ferroelectric orthorhombic hafnium oxide, H_{i}-La_{Hf} pair, charge +1, spin 1/2, about C1 symmetry, nucleus: O with 1 O at 2.07 Å, 2 Hf at 2.09 to 2.11 Å and 1 La at 2.30 Å, with the most spin; r²SCAN on HSE06 geometries (remark: a lower, rearranged state exists; the electron may be partly the host's own); ¹⁷O CQ: -7.86 MHz; atomic spin population (Voronoi partitioning): 0.485 electrons